First-principles data

r2SCAN+U predicts that MoCoNi₂O₆ (P-1) has a formation energy of -1.50 eV per atom. DFT (r2SCAN) predicts that BeY₂O₄ (I4/mmm) has a formation energy of -3.45 eV per atom. r2SCAN+rVV10 predicts that PtTaTe₃ (C2/m) has a formation energy of -0.42 eV per atom. DFT (r2SCAN) predicts that ScSrO (P4/nmm) has a formation energy of -1.94 eV per atom. r2SCAN+U predicts that CeKCl₃ (Pnma) has a formation energy of -2.28 eV per atom. r2SCAN+rVV10 predicts that Ti4CO2 (I4/mmm) has a formation energy of -1.94 eV per atom. DFT (r2SCAN) predicts that RuCo₅La₄ (C2) has a formation energy of -0.05 eV per atom. DFT (r2SCAN) gives RbSrBr3 (Cmcm) a formation energy of -2.26 eV per atom. DFT (r2SCAN) predicts that V2Pd2N (R-3m) has a formation energy of -0.67 eV per atom. r2SCAN+rVV10 gives Bi₃Cu₃Ni₂ (P3) a formation energy of 0.04 eV per atom. DFT (r2SCAN) predicts that MoLaN₃ (I23) (non-spin-polarized) has a formation energy of -1.04 eV per atom. r2SCAN+rVV10 gives Sn(NO3)2 (P-3m1) a formation energy of -0.49 eV per atom. r2SCAN+rVV10 predicts that AlBeAsTe (Pmn2₁) has a formation energy of -0.52 eV per atom. DFT (r2SCAN) predicts that ZrVGe2 (Cmmm) has a formation energy of -0.63 eV per atom. DFT (r2SCAN) predicts that InV₂Ta (P6₃/mmc) has a formation energy of 0.23 eV per atom. DFT (r2SCAN) predicts that Mn₅Co₄LiSi₁₀N₂₀ (I-4) has a formation energy of -0.91 eV per atom. DFT (r2SCAN) predicts that Cu₂TaSrAs₃ (Pnma) has a formation energy of -0.60 eV per atom. hybrid DFT (HSE06) predicts that Al₃Mg₃N₅ (Pc) has a formation energy of -1.15 eV per atom. DFT (r2SCAN) gives Li2Si2O5·10H2O (C2) a formation energy of -1.43 eV per atom. DFT (r2SCAN) gives MnCuTeS (P3m1) a formation energy of -0.52 eV per atom. DFT (r2SCAN) gives Cu4MoO5 (Cm) a formation energy of -1.11 eV per atom. r2SCAN+rVV10 gives Sn₂HfO₆ (P2₁/c) a formation energy of -2.57 eV per atom. DFT (r2SCAN) predicts that PbSb2O6-type MnSb₂O₆ has a formation energy of -1.65 eV per atom. DFT (r2SCAN) predicts that CoFeSi (P-62m) has a formation energy of -0.28 eV per atom.